DFT results

DFT-r2SCAN gives ScAuGe in Pnma, No. 62 a ΔEf of -0.8 eV/atom.
r²SCAN+rVV10 predicts that C8H10K2O10 in P21/c, No. 14 has a ΔEf of -1.0 eV/atom.
r²SCAN+rVV10 gives GaZr4S8 in R-3m, No. 166 a ΔEf of -1.6 eV/atom.
DFT-r2SCAN predicts that MoAgZn2 in P4/mmm has a ΔEf of 0.0 eV/atom.
r²SCAN+rVV10 predicts that Cs4Ti3S14 in C2/c, No. 15 has a ΔEf of -1.2 eV/atom.
r²SCAN+rVV10 predicts that K2LiCaBr5 in Cmc21 has a ΔEf of -2.0 eV/atom.
r²SCAN+rVV10 gives La4SnSbO in Cmcm a ΔEf of -1.6 eV/atom.
DFT-r2SCAN gives LaZn2Ge2 in I4/mmm, No. 139 a ΔEf of -0.5 eV/atom.
DFT-r2SCAN predicts that Rb2KTbF6 in P21/c, No. 14 has a ΔEf of -3.6 eV/atom.
r²SCAN+rVV10 predicts that CrNbS4 in P2/m, No. 10 has a ΔEf of -1.0 eV/atom.
r²SCAN+U gives V3Sb(PO4)4 in Pm, No. 6 a ΔEf of -2.4 eV/atom.
DFT-r2SCAN gives BaEuCu2P2 in P-3m1, No. 164 a ΔEf of -1.0 eV/atom.
DFT-r2SCAN gives Ti3Ru4Al in Pmmm, No. 47 a ΔEf of -0.8 eV/atom.
r²SCAN+rVV10 gives Cs3AgMg2Cl8 in P-3m1, No. 164 a ΔEf of -2.1 eV/atom.
DFT-r2SCAN gives CaYNb2O7 in Imma a ΔEf of -3.2 eV/atom.
r²SCAN+rVV10 gives C7H7ClO2S in P21/c, No. 14 a ΔEf of -0.2 eV/atom.